Simulation summary

Compound; Case; Method; Remark; Result
gas-phase abstraction reaction between Pt(acac)2 and NH2 producing Pt(CH3C(O)CHC(CH2)O)(acac) plus NH3; acac: acetylacetonate; ωB97M-V//ωB97X-D3(BJ); -; "Eckart tunneling factor at the highest transition state (100 °C) 8.2; Eckart tunneling factor at the highest transition state (200 °C) 3.6; Eckart tunneling factor at the highest transition state (300 °C) 2.4; Eckart tunneling factor at the highest transition state (400 °C) 1.9"
vapor-phase conversion of RuOF4 and AlI3 into RuOF3I and AlFI2 by exchange of ligands; -; ωB97M-V//ωB97X-D3(BJ); -; "Eckart tunneling factor at the highest transition state (100 °C) 1; Eckart tunneling factor at the highest transition state (200 °C) 1; Eckart tunneling factor at the highest transition state (300 °C) 1; Eckart tunneling factor at the highest transition state (400 °C) 1"
gas-phase protolysis Ti(CH3)2Cp2 + CH3OH → Ti(CH3O)(CH3)Cp2 + CH4; -; ωB97M-V//ωB97X-D3(BJ); -; "Eckart tunneling factor at the highest transition state (100 °C) 1.7; Eckart tunneling factor at the highest transition state (200 °C) 1.4; Eckart tunneling factor at the highest transition state (300 °C) 1.2; Eckart tunneling factor at the highest transition state (400 °C) 1.2"
vapor-phase conversion of MoO2Cl2 and Ga(CH3)3 into MoO2(CH3)Cl and Ga(CH3)2Cl by exchange of ligands; -; ωB97M-V//ωB97X-D3(BJ); -; "Eckart tunneling factor at the highest transition state (100 °C) 1; Eckart tunneling factor at the highest transition state (200 °C) 1; Eckart tunneling factor at the highest transition state (300 °C) 1; Eckart tunneling factor at the highest transition state (400 °C) 1"
gas-phase abstraction reaction of ScBr3 with GeH3 to give ScBr2 and GeH3Br; -; ωB97M-V//ωB97X-D3(BJ); -; "Eckart tunneling factor at the highest transition state (100 °C) 1; Eckart tunneling factor at the highest transition state (200 °C) 1; Eckart tunneling factor at the highest transition state (300 °C) 1; Eckart tunneling factor at the highest transition state (400 °C) 1"
the gas-phase reaction Hf(MeCp)2(CH3)2 + cyclo[CH2SiH2CH2SiH2] → Hf(CH2SiH2CH2SiH2(cyclo[CHCHCHCHC(CH3)]))(MeCp)(CH3)2; "second reactant: a molecular model of a carbosilane ring of two Si; surface modeled: a low-k organosilicate"; ωB97M-V//ωB97X-D3(BJ); another of the model's groups binds in the highest saddle, which may lie too low; "Eckart tunneling factor at the highest transition state (100 °C) 1; Eckart tunneling factor at the highest transition state (200 °C) 1; Eckart tunneling factor at the highest transition state (300 °C) 1; Eckart tunneling factor at the highest transition state (400 °C) 1"
SiH(CH3)2(OCH3) + CH3OH → SiH(CH3)(OCH3)2 + CH4 (gas-phase protonolysis); -; ωB97M-V//ωB97X-D3(BJ); -; "Eckart tunneling factor at the highest transition state (100 °C) 2.1; Eckart tunneling factor at the highest transition state (200 °C) 1.6; Eckart tunneling factor at the highest transition state (300 °C) 1.3; Eckart tunneling factor at the highest transition state (400 °C) 1.2"
Si(OCH2)(OCH3)3 + OH abstraction channel of the gas-phase O + Si(OCH3)4 reaction; -; ωB97M-V//ωB97X-D3(BJ); -; "Eckart tunneling factor at the highest transition state (100 °C) 1.6; Eckart tunneling factor at the highest transition state (200 °C) 1.4; Eckart tunneling factor at the highest transition state (300 °C) 1.3; Eckart tunneling factor at the highest transition state (400 °C) 1.2"
the gas-phase ligand exchange SiH3N(CH3)2 + Ga(CH3)3 → SiH2(CH3)(N(CH3)2) + GaH(CH3)2; -; ωB97M-V//ωB97X-D3(BJ); -; "Eckart tunneling factor at the highest transition state (100 °C) 1; Eckart tunneling factor at the highest transition state (200 °C) 1; Eckart tunneling factor at the highest transition state (300 °C) 1; Eckart tunneling factor at the highest transition state (400 °C) 1"
gas-phase abstraction Cu(iPr-amd) + NH2 → Cu(CH3CH(CH3)NC(CH3)NC(CH3)CH3) + NH3; iPr-amd: N,N'-diisopropylacetamidinate; ωB97M-V//ωB97X-D3(BJ); -; "Eckart tunneling factor at the highest transition state (100 °C) 1; Eckart tunneling factor at the highest transition state (200 °C) 1; Eckart tunneling factor at the highest transition state (300 °C) 1; Eckart tunneling factor at the highest transition state (400 °C) 1"
gas-phase protolysis MoHCp2F + HF → MoCp2F2 + H2; -; ωB97M-V//ωB97X-D3(BJ); -; "Eckart tunneling factor at the highest transition state (100 °C) 1.3; Eckart tunneling factor at the highest transition state (200 °C) 1.2; Eckart tunneling factor at the highest transition state (300 °C) 1.1; Eckart tunneling factor at the highest transition state (400 °C) 1.1"
W(NH2)3Cl2 + NH3 → W(NH2)4Cl + HCl (gas-phase protonolysis); -; ωB97M-V//ωB97X-D3(BJ); -; "Eckart tunneling factor at the highest transition state (100 °C) 1; Eckart tunneling factor at the highest transition state (200 °C) 1; Eckart tunneling factor at the highest transition state (300 °C) 1; Eckart tunneling factor at the highest transition state (400 °C) 1"
the gas-phase reaction Al(CH3CH(CH3)O)(CH3)2 + SiCl(OSiH3)3 → Al(CH3CH(CH3)O)(CH3)Cl + Si(CH3)(OSiH3)3; "second reactant: a molecular model of a chloride; surface modeled: silica"; ωB97M-V//ωB97X-D3(BJ); another of the model's groups binds in the highest saddle, which may lie too low; "Eckart tunneling factor at the highest transition state (100 °C) 1; Eckart tunneling factor at the highest transition state (200 °C) 1; Eckart tunneling factor at the highest transition state (300 °C) 1; Eckart tunneling factor at the highest transition state (400 °C) 1"
gas-phase reaction Rh(C5H5)(C4H6) + CH3CH2OH → Rh(CH2CHCHCH2)(CH3CH2O) + C5H6; -; ωB97M-V//ωB97X-D3(BJ); -; "Eckart tunneling factor at the highest transition state (100 °C) 1; Eckart tunneling factor at the highest transition state (200 °C) 1; Eckart tunneling factor at the highest transition state (300 °C) 1; Eckart tunneling factor at the highest transition state (400 °C) 1"
gas-phase reaction of TiI4 with CH3C(O)OH to form Ti(CH3C(O)O)I3 by proton transfer and HI elimination; -; ωB97M-V//ωB97X-D3(BJ); -; "Eckart tunneling factor at the highest transition state (100 °C) 1; Eckart tunneling factor at the highest transition state (200 °C) 1; Eckart tunneling factor at the highest transition state (300 °C) 1; Eckart tunneling factor at the highest transition state (400 °C) 1"
gas-phase reaction of ScBr3 with CH3C(O)OH to form Sc(CH3C(O)O)Br2 by proton transfer and HBr elimination; -; ωB97M-V//ωB97X-D3(BJ); -; "Eckart tunneling factor at the highest transition state (100 °C) 1; Eckart tunneling factor at the highest transition state (200 °C) 1; Eckart tunneling factor at the highest transition state (300 °C) 1; Eckart tunneling factor at the highest transition state (400 °C) 1"
the gas-phase protolysis Sn(CH3)2I2 + HI → Sn(CH3)I3 + CH4; -; ωB97M-V//ωB97X-D3(BJ); -; "Eckart tunneling factor at the highest transition state (100 °C) 2.9; Eckart tunneling factor at the highest transition state (200 °C) 1.8; Eckart tunneling factor at the highest transition state (300 °C) 1.5; Eckart tunneling factor at the highest transition state (400 °C) 1.3"
formation of CuH(CH3O)I from CuI and CH3OH by gas-phase oxidative addition; -; ωB97M-V//ωB97X-D3(BJ); -; "Eckart tunneling factor at the highest transition state (100 °C, triplet path) 4.3; Eckart tunneling factor at the highest transition state (200 °C, triplet path) 2.3; Eckart tunneling factor at the highest transition state (300 °C, triplet path) 1.7; Eckart tunneling factor at the highest transition state (400 °C, triplet path) 1.5"
the gas-phase protolysis GeH2(NH2)2 + NH3 → GeH(NH2)3 + H2; -; ωB97M-V//ωB97X-D3(BJ); -; "Eckart tunneling factor at the highest transition state (100 °C) 4.1; Eckart tunneling factor at the highest transition state (200 °C) 2.2; Eckart tunneling factor at the highest transition state (300 °C) 1.7; Eckart tunneling factor at the highest transition state (400 °C) 1.4"
gas-phase reaction between CrO2Cl2 and NH3 yielding the addition product Cr(NH2O)(OH)Cl2; -; ωB97M-V//ωB97X-D3(BJ); spin-contaminated; "Eckart tunneling factor at the highest transition state (100 °C, singlet path) 3.8; Eckart tunneling factor at the highest transition state (200 °C, singlet path) 2.2; Eckart tunneling factor at the highest transition state (300 °C, singlet path) 1.7; Eckart tunneling factor at the highest transition state (400 °C, singlet path) 1.4"
Ta(CH3)Cl2F2 + HF → TaCl2F3 + CH4 (gas-phase protonolysis); -; ωB97M-V//ωB97X-D3(BJ); -; "Eckart tunneling factor at the highest transition state (100 °C) 1.3; Eckart tunneling factor at the highest transition state (200 °C) 1.2; Eckart tunneling factor at the highest transition state (300 °C) 1.1; Eckart tunneling factor at the highest transition state (400 °C) 1.1"
gas-phase protonolysis SiH2(CH3)(N(CH3)2) + H2 → SiH3N(CH3)2 + CH4; -; ωB97M-V//ωB97X-D3(BJ); -; "Eckart tunneling factor at the highest transition state (100 °C) 9.7; Eckart tunneling factor at the highest transition state (200 °C) 3.1; Eckart tunneling factor at the highest transition state (300 °C) 2; Eckart tunneling factor at the highest transition state (400 °C) 1.6"
gas-phase silylation Mo((CH3)3CN)2Cl2 + SiH4 → Mo((CH3)3CN)2(SiH3)Cl + HCl; -; ωB97M-V//ωB97X-D3(BJ); -; "Eckart tunneling factor at the highest transition state (100 °C) 1.2; Eckart tunneling factor at the highest transition state (200 °C) 1.1; Eckart tunneling factor at the highest transition state (300 °C) 1.1; Eckart tunneling factor at the highest transition state (400 °C) 1.1"
vapor-phase conversion of SiH2(CH3)2 and BH3 into SiH3CH3 and BH2CH3 by exchange of ligands; -; ωB97M-V//ωB97X-D3(BJ); -; "Eckart tunneling factor at the highest transition state (100 °C) 1; Eckart tunneling factor at the highest transition state (200 °C) 1; Eckart tunneling factor at the highest transition state (300 °C) 1; Eckart tunneling factor at the highest transition state (400 °C) 1"